HfCuSi2 in P4/nmm, +1.2% biaxial strain in the (001) plane by PET-OMat-S (machine-learned potential) → atomic volume 15 Å3/atom
ordered KI₁.₅Br₀.₅ in C2/m, No. 12 by PET-OMAD-S (machine-learned potential) → atomic volume 49 Å3/atom
Ta₃Cr in P4/mmm, No. 123, (100)-plane biaxial strain: -1% by PET-OMat-S (machine-learned potential) → atomic volume 16 Å3/atom
Al₈P₄As₃Sb in P3m1, No. 156 by r²SCAN+rVV10 → atomic volume 22 Å3/atom
CuNiO2 in C2/m by HSE03 (remark: doubtful: it relaxed to a cell whose proportions differ from the given one's by over 8%) → atomic volume 10 Å3/atom
L12 CrPd₃, uniaxial strain ε = -1.5% along [001] by DFT (r2SCAN) → atomic volume 15 Å3/atom
In₃GaAl₂N₆ in P3m1, No. 156 by MACE-MPA-0 (machine-learned potential) → atomic volume 13 Å3/atom
AgAl₃ in P4/nmm, No. 129 by rev-vdW-DF2 → atomic volume 17 Å3/atom